Simulation summary

Crystal  Case  Theory  Remark  XPS chemical shift of Zn 2p3/2 from the substrate component [eV]
hydroxylated wurtzite ZnO(0001), with 5.6 bridging OH per nm²  surface Zn atom (bonded to 4 O; 1.3 Å below the adsorbate-free surface's top heavy atom; one of 3 alike) beside the adsorbed product of the step O-ZnEt* + O3 → O-Zn(CH2CH2-OOOH)* (earlier: ZnEt2 binds at O-H and loses Et as C2H6), coverage 0.92 per nm²  PBEsol ΔSCF on r2SCAN+rVV10 geometries  its lab check passed, but had no case like this; the slab has an unscreened polarization field; the slab's own field lowers the top's lines by roughly 0.2 eV against the substrate's; the product may have lower forms  0.26
amorphous InGaZnO₄ with 6.9 OH groups/nm²  surface Zn atom (bonded to 4 O; 2.6 Å below the adsorbate-free surface's top heavy atom) beside intact adsorbed pyridine, areal coverage of 0.86 per square nanometer  PBEsol ΔSCF on r2SCAN+rVV10 geometries  its lab check passed, but had no case like this; one small patch, and a learned potential made the glass; the surface is metastable, as it has a lower form; a bond of the surface opens  -0.07